Within transition-state theory with Eckart tunneling on PW6B95-D3(BJ)//ωB97X-D3(BJ), the gas-phase insertion Pt(CH3)3Cp + SiF2 → Pt(SiF2CH3)(CH3)2Cp (remark: the same calculation in ωB97M-V missed its lab check on rates; spin-contaminated; may be far slower at low pressure) is found to have a log10 of the high-pressure-limit rate constant (cm³ molecule⁻¹ s⁻¹) at 100 °C of -27.4, a log10 of the high-pressure-limit rate constant (cm³ molecule⁻¹ s⁻¹) at 200 °C of -24.8, a log10 of the high-pressure-limit rate constant (cm³ molecule⁻¹ s⁻¹) at 300 °C of -23.0 and a log10 of the high-pressure-limit rate constant (cm³ molecule⁻¹ s⁻¹) at 400 °C of -21.7. Within r²SCAN+rVV10, HfO2 (tetragonal, P42/nmc) with 1.56% of the anions replaced by Se (no external stress, supercell composition Hf32O63Se) (remark: the tetragonal cell is distorted, and is tetragonal only on average) is found to have an effective coordination number of Hf of 6.3, an average first-shell bond length of Hf of 2.125 Å, an effective coordination number of O of 3.2, an average first-shell bond length of O of 2.126 Å, an effective coordination number of Se of 3.9 and an average first-shell bond length of Se of 2.568 Å. Within PBEsol on HSE06 geometries, a C-for-N substitution neighboring a Mg-for-Al substitution (C_{N}–Mg_{Al}) in AlN (charge -1, spin 1/2, about C3v symmetry, nucleus: Al with 4 N at 1.88 to 1.90 Å, 4.25 Å from the atom with the most spin, mean of 6 alike) is found to have a quadrupole coupling constant CQ(²⁷Al) of 1.78 MHz and an atomic spin population (Voronoi partitioning) of 0.003 electrons. one adsorbed zirconium atom at a step with a triangular microfacet (B type) on the (0001) surface of titanium was studied in transition-state theory on r²SCAN+rVV10 with PBEsol's prefactor (remark: this method missed its lab check on barriers), where its periphery-diffusion hopping rate per path along the foot of the step at 25 °C equals 5.9e+07 s⁻¹, its periphery-diffusion hopping rate per path along the foot of the step at 100 °C equals 4.8e+08 s⁻¹, its periphery-diffusion hopping rate per path along the foot of the step at 250 °C equals 5.1e+09 s⁻¹ and its periphery-diffusion hopping rate per path along the foot of the step at 400 °C equals 1.9e+10 s⁻¹. Within r²SCAN+rVV10, non-polar orthorhombic (Pbcn) HfO2 with Ba on 6.25% of the cation sites and W on 6.25% of the cation sites (stress-free, one quasi-random Hf28Ba2W2O64 cell) is found to have an effective coordination number of O of 2.7 and an average first-shell bond length of O of 2.067 Å. A C-for-O substitution neighboring a Ta-for-Hf substitution (C_{O}–Ta_{Hf}) in monoclinic HfO2 (space group P21/c, monoclinic) (ground-state configuration in each charge state) was studied in r2SCAN (remark: one charge would lose its carrier to a band; not checked against measurements), where its (−1/−2) defect level above the top of the valence band equals 4.73 eV, its pressure coefficient of the (-1/-2) transition level relative to the valence band maximum equals 25 meV/GPa and its pressure coefficient of EC − ε(-1/-2) equals -19 meV/GPa. Within r²SCAN on HSE06 geometries, substitutional Co (Co_{Ge}) in Ge (at the measured lattice, charge -1, spin 1, about C3v symmetry, nucleus: Ge with 4 Ge at 2.44 to 2.46 Å, 3.98 Å from the atom with the most spin, mean of 6 alike) (remark: sensitive to the k-mesh; the isotropic part lacks core polarization) is found to have a ⁷³Ge Fermi contact hyperfine interaction of -7.14 MHz and a uniaxial part (A∥ − A_iso)/2 of the Ge-73 hyperfine tensor of -0.47 MHz. Within RPBE//rev-vdW-DF2, the reaction (Cp)* → cyclo[CCHCHCHCH]* + H* on Co/Si-terminated CoSi(100) precovered with 15.4 Si per nm² (surface cell area 1.17 nm²) (remark: not checked against measurements; the surface itself rearranges; the layer rearranges into a higher form than its reference, and a lower one may exist) is found to have an energy change of the surface reaction, each species adsorbed on its own of 0.34 eV. Within LAK on r²SCAN geometries, an O atom (bonded to 1 In, 1 Ga and 1 Zn at 1.84 to 2.05 Å) in amorphous In-Ga-Zn-O (In:Ga:Zn = 1:2:1) (pristine structure from quench run 6) (remark: such values missed their lab check; a learned potential made the glass) is found to have a C_Q (e²qQ/h) of ¹⁷O of 4.90 MHz. Si-terminated hexagonal MoSi2(10-11) with Hf in place of one Si atom in the top plane was studied in RPBE on rescaled rev-vdW-DF2 geometries (remark: the same calculation in rev-vdW-DF2 missed its lab check on pure metals), where its Hf-for-Si substitution energy vs. solid hafnium and silicon equals -0.03 eV and its seg. energy (ref. like site at depth 4.5 Å, negative favors this site) equals -1.49 eV. gaseous Rh(CH3S)Cl2 was studied in PBE0-D3(BJ)//ωB97X-D3(BJ) (remark: the singlet is spin-contaminated, so the true gap may be twice this), where its singlet–triplet gap (ES − ET) equals 17.3 kJ/mol. An In atom (bonded to 6 O; to 5 O without the defect; 2.54 Å from the defect) at interstitial H (charge +1; as a hydroxyl; nearest metals In at 2.5 Å, In at 2.6 Å, In at 2.6 Å, In at 2.8 Å and In at 3.1 Å) in amorphous In-Ga-Zn-O (In:Ga:Zn = 10:1:1) was studied in LAK on r²SCAN geometries (remark: such values missed their lab check, which had only other elements; a learned potential made the glass; includes a lasting rearrangement of the glass; the sign means little, as η is near 1), where its C_Q (e²qQ/h) of ¹¹⁵In equals 136 MHz. Within transition-state theory on r²SCAN+rVV10, the reaction As-As + HF → As-F + H-As of one molecule with one As-As bond in As2Se3 with an amorphous structure (one selected 2.55 Å bond with a low TS, the attacked As bonded to 2 Se and 1 As, the leaving As bonded to 2 Se and 1 As at 101° and 103° to the bond) (remark: not checked against measurements; a learned potential made the glass; other bonds change too; may be several orders of magnitude too high; the highest of 3 saddles; no tunnelling or back reaction) is found to have a lg k at 25 °C (rate constant k in s⁻¹, reactant molecule already beside the bond) of -7.6 and a decadic logarithm of the rate in s⁻¹, normalised per bond, with the dissolved molecules in equilibrium with 1 bar of gas at 25 °C of -7.6. An O atom (bonded to 2 In and 1 Ga; 3.58 Å from the defect) at an O vacancy (charge 0; the missing O was bonded to 1 In and 2 Ga; nearest metals Ga at 1.5 Å, Ga at 1.7 Å, In at 2.7 Å, Ga at 3.3 Å and Zn at 3.6 Å) in amorphous In-Ga-Zn oxide (In:Ga:Zn = 3:2:1) was studied in HSE06 on r²SCAN geometries (remark: such values missed their lab check; a learned potential made the glass), where its C_Q (e²qQ/h) of ¹⁷O equals 4.54 MHz. The model's only O atom bonded to two Hf, one In and one Zn in the amorphous HfO2 in a stack of amorphous HfO2 on amorphous In3GaZn2O8 was studied in PBEsol on HSE06 geometries (remark: atoms' shifts narrowly missed their lab check; one small model of the interface), where its O 1s binding energy shift without final-state screening, with zero at the mean line inside the amorphous HfO2 film equals 0.57 eV. Within r2SCAN, a Ga antisite on the As site neighboring a N-for-As substitution (Ga_{As}–N_{As}) in GaAs (charge -1, Cs symmetry, local vibrational mode: the 3rd highest of 3) (remark: a nearby empty level may soften the modes too much; the cell may be too small) is found to have a harmonic wavenumber of 439 cm^-1, a vibrational wavenumber in the harmonic approximation using a cell with 64 sites and a single k point of 433 cm^-1 and a harmonic frequency ω with nitrogen-15 substituted for the defect's nitrogen-14 atom of 425 cm^-1.